Task: estimate the r²SCAN result for In4N2PSb (space group P3m1).
Answer: D_calc 6.024 g/cm^3, mean nearest-neighbor separation 2.341 Å, lattice parameter along the a axis 3.904 Å, unit cell dimension c 13.37 Å and mean distance d_avg of the 4 nearest atoms from the Sb site 2.800 Å

Task: estimate the GGA-PBEsol result for Hg3ZnSeTe3 (space group Cm).
Answer: D_calc 7.490 g/cm^3, mean nearest-neighbor separation 2.648 Å, lattice parameter along the a axis 14.79 Å, unit-cell edge length b 4.459 Å, unit cell dimension c 7.705 Å and conventional unit-cell parameter β 99.84 degrees

Task: estimate the GGA-PBEsol result for intermetallic Ta8Zr3Nb (space group C2/m).
Answer: D_calc 13.43 g/cm^3, mean nearest-neighbor separation 2.822 Å, lattice parameter along the a axis 9.409 Å, unit-cell edge length b 9.399 Å, unit cell dimension c 5.590 Å and conventional unit-cell parameter β 114.9 degrees

Task: estimate the r²SCAN result for SbGaAlAs3 (space group C2221).
Answer: D_calc 4.851 g/cm^3, mean nearest-neighbor separation 2.525 Å, lattice parameter along the a axis 5.490 Å, unit-cell edge length b 18.22 Å, unit cell dimension c 6.067 Å and mean distance d_avg of the 4 nearest atoms from the Sb site 2.748 Å